Compound & Space group & Case & Theory & Volume [Å^3/atom] \\
\hline
Bi2SO5 & P1 & at 7.5 GPa & vdW-DF-cx & 12.7 \\
trigonal Ba3NbO9SrTa & P3m1, trigonal & - & MACE-MPA-0 (machine-learned potential) & 16.2 \\
tetragonal Co4Ni3Pd2Pt & P4mm, tetragonal & pressurized to 5 GPa & PET-OMat-S (machine-learned potential) & 12.0 \\
tetragonal In2NZr6 & P4/mmm, tetragonal & [110] axis strained uniaxially by -1% & r2SCAN & 20.1 \\
InAl5P6 & C222 & -2.25% biaxial strain in the (001) plane & GFN1-xTB (tight binding) & 21.8 \\
trigonal GaIn7S4Se4 & P3m1, trigonal & (0001) in-plane biaxial strain of -3% & rev-vdW-DF2 & 26.6 \\
Sn5STe4 & Imm2 & at 4 GPa & PET-MAD-S 1.6 (machine-learned potential) & 28.8 \\
tetragonal Ag8Ta & I4/mmm, tetragonal & - & PBEsol & 16.9 \\
trigonal Na2Nb2OSe3 & P3m1, trigonal & - & HSE06 & 17.6 \\
monoclinic Al3As4Bi2In3 & Cm, monoclinic & - & PBEsol & 28.2 \\
tetragonal Ir3MoNb4 & I4/mmm, tetragonal & - & r2SCAN & 16.3 \\
monoclinic C5H4N2S2 & P21/m, monoclinic & - & r2SCAN+D3(BJ) & 11.8 \\